Simulation summary

Crystal & System & Method & Remark & Result \\
\hline
HCOOH* decomposition into HCO* and OH* on the Ir(111) surface carrying 3.1 acac groups per nm² & 1.61 nm² cell, acac: acetylacetonate & harmonic transition-state theory on rev-vdW-DF2 & this method missed its lab check on clean surfaces' barriers; the layer rearranges into a lower form than its reference; the layer has a lower arrangement that the search missed; counts from the reactant's rearranged layer; the top may be too high, as its layer is in a higher form than the reactant's; the search may have missed a lower arrangement of the layer & log10 k$_{fwd}$ (s⁻¹) at 200 °C 1.5; log10 k$_{fwd}$ (s⁻¹) at 300 °C 3.1; log10 k$_{fwd}$ (s⁻¹) at 400 °C 4.2 \\
initially bare rutile GeO2(110), after replacing 2.8 O per nm² by 2 Br each & removal of one surface atom as GeBr4(g), 1.07 nm² cell & HSE06//r2SCAN+rVV10 & not checked against measurements; an upper bound; sensitive to the slab's thickness & E$_{removal}$ (easiest site found, any ligands from the surface) 0.69 eV \\